Calculated properties

Crystal & Space group & System & Functional & Remark & Result \\
\hline
fcc Fe & Fm-3m & aluminum on a lattice site, 1 in 27 & r2SCAN & - & density of states within about 0.4 eV of the Fermi level 0.814 states/eV per atom; spin polarisation near the Fermi level -68.39 %; net spin moment of the cell 72.59 μB; largest spin moment on one atom 2.923 μB \\
CoNi3(11-20) slab & R-3m & 3.7 Å film & r2SCAN & - & work function 4.25 eV \\
Ti3AgCu4 & Pmm2 & neutral vacant copper site (next to 4 Cu and 8 Ti), 32-atom cell, from the pure elements & r2SCAN & - & formation energy 1.52 eV \\
MoCoGa(110) slab & F-43m & 9.8 Å film & MACE-MPA-0 (machine-learned potential) & - & surface energy 2.00 J/m2 \\
Nb2CoPtGe2 & Pmc2_1 & - & LDA & doubtful: it includes the strain energy of another functional's geometry & energy of mixing from NbCoGe and NbPtGe in the Pnma structure -4.361 meV/atom \\
Zr2CoNiSb2(110) slab & I-42d & 6.4 Å film & PBEsol & - & surface energy 1.56 J/m2 \\
ordered PdIn0.75Al0.25 & P4/mmm & neutral palladium-on-aluminum antisite defect, 32-atom cell, from the pure elements & PBEsol & doubtful & formation energy 1.32 eV \\
TiV2NbO8 & Cmm2 & tungsten atom occupying a niobium lattice site, 1 in 4 & r2SCAN & doubtful & substitution energy 1.87 eV \\